crystal, space group, case, method, electron work function [eV]
PtPdTe₄, "C2/m, #12", "(110) slab, 4.0 Å film", HSE06 hybrid DFT, 4.6
Ag₇In₃, "C2/m, #12", "(110) slab, 8.1 Å film", WC, 4.2
MgPt₂Al, "I4/mmm, #139", "(100) slab, 6.1 Å film", r2SCAN+rVV10, 4.5
Mg₃IrCu₂, "P3̄m1, #164", "(101̄0) slab, 7.6 Å film", DFT (PBEsol), 3.5